Compound  Space group  System  Method  Result
sodium magnesium indium selenide NaMg2InSe4  I-42m  -  PBEsol  formation energy -0.98 eV/atom
Y4ScSb5  I4/m  (100) surface, 14.4 Å film  PBEsol  density of states within about 0.2 eV of the Fermi level 0.181 states/eV per atom